Computed values

ZnSr$_{4}$Si$_{3}$ (space group #25)
functional: r2SCAN
shear elastic modulus: 28 GPa
elastic modulus: 67 GPa

Cu$_{8}$Ge (space group #139)
functional: r²SCAN+rVV10
shear elastic modulus: 50 GPa
elastic modulus: 137 GPa

Ga4AsP3 (space group Amm2)
functional: r²SCAN+rVV10
shear elastic modulus: 55 GPa
elastic modulus: 136 GPa

Nb8WMo7O32 (space group Fmm2)
functional: r²SCAN+U
shear elastic modulus: 75 GPa
elastic modulus: 199 GPa

YHf2B6 (space group P6/mmm)
functional: r2SCAN
shear elastic modulus: 221 GPa
elastic modulus: 499 GPa

Rh$_{3}$ZrMg$_{2}$ (space group #164)
functional: r2SCAN
shear elastic modulus: 69 GPa
elastic modulus: 179 GPa

Cs2MnCl6 (space group Fm-3m)
functional: r²SCAN+U+rVV10
shear elastic modulus: 9 GPa
elastic modulus: 22 GPa

Sc$_{2}$La$_{2}$BaO$_{7}$ (space group #139)
functional: r2SCAN
shear elastic modulus: 78 GPa
elastic modulus: 200 GPa

Mo$_{8}$InY$_{7}$F$_{48}$ (space group #148)
functional: r²SCAN+U
shear elastic modulus: 15 GPa
elastic modulus: 27 GPa

PtSr$_{3}$P$_{4}$ (space group #71)
functional: r2SCAN
shear elastic modulus: 29 GPa
elastic modulus: 75 GPa

NiY$_{2}$BaO$_{5}$ (space group #71)
functional: r²SCAN+U+rVV10
shear elastic modulus: 79 GPa
elastic modulus: 201 GPa

indium monoselenide (space group #164)
functional: r²SCAN+rVV10
shear elastic modulus: 15 GPa
elastic modulus: 39 GPa

NiLaGe$_{2}$ (space group #63)
functional: r²SCAN+rVV10
shear elastic modulus: 58 GPa
elastic modulus: 148 GPa

CsBi2Br7 (space group P-1)
functional: r²SCAN+rVV10
shear elastic modulus: 7 GPa
elastic modulus: 18 GPa

PbGe$_{2}$O$_{6}$ (space group #136)
functional: r2SCAN
shear elastic modulus: 96 GPa
elastic modulus: 250 GPa

Ga$_{2}$MgTe$_{4}$ (space group #82)
functional: r²SCAN+rVV10
shear elastic modulus: 17 GPa
elastic modulus: 44 GPa